First-principles data

Au$_3$AgZn$_4$ (R-3m), +3.38% shear, axes [0001] and [11-20] by PBEsol => D(E) averaged from about 0.2 eV below to about 0.2 eV above E$_F$ 0.236 states/eV per atom, elastic strain energy 1.038 meV per atom, shear stress τ 0.693 GPa
MgPd$_2$Cd (Fm-3m) by r²SCAN+D3(BJ)-ATM => D(E) averaged from about 0.2 eV below to about 0.2 eV above E$_F$ 0.389 states/eV per atom, avg. Fermi velocity v$_F$ 8.531 10⁵ m/s, Drude ħω_p (rms average over x, y and z) 7.466 eV, (ρλ)_avg over directions 8.710 10⁻¹⁶ Ω m²
YGe3 (Cmcm), +2% uniaxial strain along [010] by LDA => D(E) averaged from about 0.2 eV below to about 0.2 eV above E$_F$ 0.308 states/eV per atom
AuPd$_2$Zn (P4/mmm) by optB88-vdW => D(E) averaged from about 0.2 eV below to about 0.2 eV above E$_F$ 0.414 states/eV per atom
infinite-layer CaFeO$_2$ (P4/mmm) by OFR2 => D(E) averaged from about 0.2 eV below to about 0.2 eV above E$_F$ 0.445 states/eV per atom, avg. Fermi velocity v$_F$ 3.715 10⁵ m/s, spin polarization near E$_F$ -60.69 %, max. atomic spin moment m$_s$ 2.764 μB
HfAgGa (P-6m2) by rev-vdW-DF2 => D(E) averaged from about 0.2 eV below to about 0.2 eV above E$_F$ 0.549 states/eV per atom, avg. Fermi velocity v$_F$ 4.546 10⁵ m/s, Voigt–Reuss–Hill shear modulus 57.12 GPa, E$_{VRH}$ 147.6 GPa, C11 205.5 GPa, C12 86.66 GPa
Ga$_4$AlN$_2$P$_3$ (R3m) by HSE06 => D(E) averaged from about 0.2 eV below to about 0.2 eV above E$_F$ 0.026 states/eV per atom
ScHfAu$_2$ (Fm-3m) by HISS+SOC => D(E) averaged from about 0.2 eV below to about 0.2 eV above E$_F$ 0.522 states/eV per atom, avg. Fermi velocity v$_F$ 5.657 10⁵ m/s
Ca$_3$Zn$_2$Ga (P4/mmm), +1% (100) biaxial strain, out-of-plane dimension fixed by r²SCAN+SOC => D(E) averaged from about 0.2 eV below to about 0.2 eV above E$_F$ 0.496 states/eV per atom, elastic strain energy 1.270 meV per atom, mean biaxial stress (tension positive) 0.870 GPa
Au$_5$Al$_3$ (P4/mmm) by HSE06 => D(E) averaged from about 0.2 eV below to about 0.2 eV above E$_F$ 0.217 states/eV per atom
W$_3$MoRh$_2$ (Fmm2) by LDA => D(E) averaged from about 0.2 eV below to about 0.2 eV above E$_F$ 0.999 states/eV per atom
Ca2SbPtN2 (Pmmm) by mBEEF => D(E) averaged from about 0.2 eV below to about 0.2 eV above E$_F$ 0.366 states/eV per atom
WZr2S3Se3 (P3m1) by LDA => D(E) averaged from about 0.2 eV below to about 0.2 eV above E$_F$ 0.255 states/eV per atom
V3Mo2 (R-3m), -2.25% uniaxial strain along [0001] by r2SCAN => D(E) averaged from about 0.2 eV below to about 0.2 eV above E$_F$ 0.955 states/eV per atom, elastic strain energy 3.258 meV per atom, tension-positive uniaxial stress -2.477 GPa
YZn$_5$Sb (P4/mmm) by v2-sregTM => D(E) averaged from about 0.2 eV below to about 0.2 eV above E$_F$ 0.455 states/eV per atom
RhNi7 (Fm-3m) by rSCAN => D(E) averaged from about 0.2 eV below to about 0.2 eV above E$_F$ 1.238 states/eV per atom, spin polarization near E$_F$ -74.77 %, max. atomic spin moment m$_s$ 0.835 μB
PdCuAsO (P4/nmm) by OFR2 => D(E) averaged from about 0.2 eV below to about 0.2 eV above E$_F$ 0.530 states/eV per atom
SrSbAs (P3m1) by AM05 => D(E) averaged from about 0.2 eV below to about 0.2 eV above E$_F$ 0.224 states/eV per atom
V$_5$RuSi$_2$ (P-4m2), fixed V$_5$RuGe$_2$ cell by HSEsol => D(E) averaged from about 0.2 eV below to about 0.2 eV above E$_F$ 0.362 states/eV per atom
Mg$_3$GeN (Pm-3m) by HSE06 => D(E) averaged from about 0.2 eV below to about 0.2 eV above E$_F$ 0.341 states/eV per atom
Ti2GaSb3 (P-4m2), on the lattice of Zr2GaSb3 by SCAN => D(E) averaged from about 0.2 eV below to about 0.2 eV above E$_F$ 0.513 states/eV per atom
LaNi2 (Fd-3m), on the lattice of LaRh2 by HSE06 (remark: doubtful: the cells may be in different spin or electronic states, so their differences needn't come from the stated change) => D(E) averaged from about 0.2 eV below to about 0.2 eV above E$_F$ 0.599 states/eV per atom
Li$_2$PtSb (F-43m) by HSE06 => D(E) averaged from about 0.2 eV below to about 0.2 eV above E$_F$ 0.256 states/eV per atom, avg. Fermi velocity v$_F$ 9.765 10⁵ m/s
WPt$_5$Al$_4$ (P4/mmm) by OFR2 => D(E) averaged from about 0.2 eV below to about 0.2 eV above E$_F$ 0.523 states/eV per atom
Sc$_2$PSe (P4/mmm) by HSE06 => D(E) averaged from about 0.2 eV below to about 0.2 eV above E$_F$ 0.292 states/eV per atom, avg. Fermi velocity v$_F$ 8.005 10⁵ m/s
HfNb$_2$Mo$_3$ (P4/mmm) by r²SCAN+SOC => D(E) averaged from about 0.2 eV below to about 0.2 eV above E$_F$ 1.025 states/eV per atom
Co2Fe3 (C2/m), +1.2% biaxial strain in the (001) plane by HSE06 => D(E) averaged from about 0.2 eV below to about 0.2 eV above E$_F$ 0.249 states/eV per atom, spin polarization near E$_F$ -7.40 %, max. atomic spin moment m$_s$ 3.129 μB, elastic strain energy 3.718 meV per atom, mean biaxial stress (tension positive) 4.011 GPa
NbNi$_4$Al$_5$ (P4/mmm) by BEEF-vdW => D(E) averaged from about 0.2 eV below to about 0.2 eV above E$_F$ 0.383 states/eV per atom
Al$_4$N$_2$PSb (Pm), +0.5% uniaxial deformation along [001] by BLYP => D(E) averaged from about 0.2 eV below to about 0.2 eV above E$_F$ 0.117 states/eV per atom, elastic strain energy 0.123 meV per atom, tension-positive uniaxial stress 0.596 GPa
NbMo$_2$ (Cmcm), under an applied pressure of 4 GPa by LDA => D(E) averaged from about 0.2 eV below to about 0.2 eV above E$_F$ 0.523 states/eV per atom
TaNi$_2$Ga (Fm-3m) by PBEsol => D(E) averaged from about 0.2 eV below to about 0.2 eV above E$_F$ 0.544 states/eV per atom, avg. Fermi velocity v$_F$ 3.642 10⁵ m/s, Voigt–Reuss–Hill shear modulus 45.60 GPa, E$_{VRH}$ 127.8 GPa, C11 234.3 GPa, C12 205.3 GPa
Y3NiAl3Ge2 (P-62m) by GAM => D(E) averaged from about 0.2 eV below to about 0.2 eV above E$_F$ 0.417 states/eV per atom